First-principles data

Compound & Symmetry & System & Functional & Remark & ¹⁷⁷Hf isotropic hyperfine parameter a$_{iso}$ [MHz] & Axial part (A∥ − A$_{iso}$)/2 of the ¹⁷⁷Hf hyperfine tensor [MHz] \\
\hline
orthorhombic HfO$_{2}$ & Pca2$_{1}$, no. 29 & Sc$_{\mathrm{Hf}}$–H$_{\mathrm{i}}$ center, charge -1, spin 1/2, about C1 symmetry, nucleus: Hf with 7 O at 2.05 to 2.22 Å, 4.68 Å from the atom with the most spin & HSE06 hybrid DFT & hardly checked against measurements for such a metal; this charge is never the stable one; the electron may be partly the host's own; the orbital term is left out, and may be large; the isotropic part lacks core polarization & 32.1 & 0.88 \\